the reaction O2* → 2 O* on Ru(10-15) precovered with 2.4 Me-amd per nm², 1.69 nm² cell, Me-amd: N,N'-dimethylacetamidinate; rev-vdW-DF2 (remark: this method missed its lab check on clean surfaces' barriers; the clean surface's cell may differ in width); TS energy shift, covered minus clean surface, gas-referenced 0.37 eV